Relaxed structures from a DFT study of Cr on Hf's site in free-standing monolayer 1T-HfS2

They can include metastable forms and reference structures, such as a clean host or a free molecule. Learned potentials proposed many of the starting structures, and made any amorphous part.

A slab (CrHf35S72, charge +1, net moment 1 μB), relaxed in HSE06:
108
Lattice="21.8967 0 0 -10.9484 18.9631 0 0 0 19" pbc="T T F"
S 1.751 1.011 8.09
S 5.456 1.044 8.061
S 9.118 1.046 8.064
S 12.777 1.046 8.065
S 16.439 1.044 8.062
S 20.143 1.012 8.09
S -0.001 4.212 8.064
S 3.631 4.204 8.061
S 7.294 4.212 8.053
S 10.948 4.211 8.054
S 14.601 4.212 8.054
S 18.263 4.204 8.062
S -1.818 7.372 8.077
S 1.816 7.372 8.077
S 5.464 7.375 8.064
S 9.12 7.376 8.054
S 12.776 7.376 8.054
S 16.431 7.374 8.065
S -3.645 10.538 8.076
S -0.001 10.535 8.082
S 3.644 10.539 8.076
S 7.294 10.544 8.064
S 10.948 10.54 8.053
S 14.602 10.543 8.064
S -5.474 13.705 8.076
S -1.826 13.696 8.082
S 1.824 13.697 8.082
S 5.472 13.705 8.076
S 9.123 13.717 8.062
S 12.773 13.717 8.062
S -7.302 16.858 8.064
S -3.657 16.852 8.076
S -0.001 16.851 8.076
S 3.655 16.852 8.077
S 7.3 16.858 8.065
S 10.948 16.94 8.09
Cr -0.001 0 9.497
Hf 3.571 0 9.499
Hf 7.271 0 9.5
Hf 10.948 0 9.501
Hf 14.624 0 9.501
Hf 18.324 0 9.499
Hf -1.787 3.093 9.498
Hf 1.785 3.093 9.498
Hf 5.452 3.148 9.477
Hf 16.444 3.148 9.478
Hf 9.116 3.156 9.486
Hf 12.779 3.156 9.487
Hf -3.636 6.298 9.5
Hf -0.001 6.296 9.522
Hf 3.635 6.298 9.5
Hf 7.291 6.318 9.486
Hf 10.948 6.321 9.484
Hf 14.605 6.318 9.487
Hf -5.475 9.482 9.5
Hf -1.826 9.474 9.515
Hf 1.825 9.474 9.515
Hf 5.473 9.482 9.5
Hf 9.122 9.49 9.486
Hf 12.773 9.49 9.486
Hf -3.658 12.646 9.514
Hf -0.001 12.643 9.517
Hf 3.656 12.647 9.514
Hf -7.313 12.666 9.499
Hf 7.312 12.667 9.5
Hf 10.948 12.668 9.477
Hf -5.497 15.816 9.521
Hf -1.832 15.808 9.514
Hf 1.831 15.808 9.515
Hf 5.495 15.816 9.522
Hf -9.163 15.871 9.499
Hf 9.162 15.871 9.499
S -0.001 2.023 10.906
S 3.646 2.106 10.933
S 7.291 2.112 10.923
S 10.947 2.113 10.925
S 14.604 2.112 10.924
S 18.249 2.106 10.934
S -1.825 5.246 10.937
S 1.824 5.246 10.937
S 5.474 5.259 10.923
S 9.122 5.268 10.919
S 12.773 5.268 10.919
S 16.421 5.259 10.924
S -3.655 8.42 10.936
S -0.001 8.423 10.947
S 3.653 8.42 10.936
S 7.303 8.426 10.924
S 10.948 8.429 10.918
S 14.592 8.426 10.925
S -5.484 11.59 10.935
S -1.829 11.588 10.947
S 1.827 11.588 10.947
S 5.483 11.59 10.935
S 9.131 11.593 10.923
S 12.765 11.593 10.923
S -7.317 14.76 10.937
S -3.655 14.753 10.947
S -0.001 14.753 10.947
S 3.653 14.752 10.947
S 7.316 14.76 10.937
S 10.948 14.752 10.934
S -5.493 17.92 10.937
S -1.831 17.918 10.936
S 1.829 17.918 10.936
S 5.492 17.921 10.938
S -9.197 17.953 10.906
S 9.196 17.953 10.906
